Calculated properties

gaseous SnCl3(OEt), name: trichloro(ethoxo)tin by ωB97X-D3(BJ) => shortest Sn-Cl distance (center to ligand) 2.275 Å, longest Sn-Cl distance (center to ligand) 2.285 Å, Sn-O distance 1.924 Å, smallest Cl-Sn-Cl angle 108 degrees, largest Cl-Sn-Cl angle 110 degrees, smallest Cl-Sn-O angle 107 degrees
reaction Ru(cymene)(chd)* → Ru(cyclo[C(CH(CH3)2)CHCHC(CH2)CHCH])(chd)* + H* on Ru(0001) precovered with 5.0 H per nm², 1.59 nm² cell, chd: 1,3-cyclohexadiene, cymene: p-cymene by harmonic transition-state theory on RPBE//rev-vdW-DF2 (remark: the search may have missed a lower arrangement of the layer; may be too fast, as any rise to the separated fragments isn't counted; the reactant is unbound in this method, so this means little) => log10 of the forward rate constant in s⁻¹ (200 °C) 9.9, log10 of the forward rate constant in s⁻¹ (300 °C) 10.5, log10 of the forward rate constant in s⁻¹ (400 °C) 10.9
As₂Se₃ (C2/m), tantalum atom occupying an arsenic lattice site (Ta_As), Wyckoff position 4i, 6-fold coordinated by Se, average bond length 2.68 Å by HSE (remark: this charge state isn't settled) => distance from the Ta atom to its nearest neighbour, Se (charge +2) 2.42 Å, displacement of the Ta atom from the lattice site (charge +2) 0.02 Å, distance from the Ta atom to its nearest neighbour, As (charge -2) 2.57 Å, displacement of the Ta atom from the lattice site (charge -2) 0.60 Å
surface reaction CH₂C_ads → CHC_ads + H_ads on Ti₅Si₃(0001), Si/Ti termination by rev-vdW-DF2 (remark: the program warned about an electronic state) => C-H distance in the transition state (breaking bond) 1.45 Å, magnitude of the transition state's imaginary frequency (rigid slab) 643 cm-1, net Bader charge on the adsorbate in the transition state -2.00 e, zero-point correction to the forward barrier -0.09 eV